Crystal; Method; Remark; Migration energy of the substitutional zirconium–rhodium vacancy complex [eV]
bulk diffusion of Zr in Rh; RPBE; the same calculation in r2SCAN missed its lab check; 1.67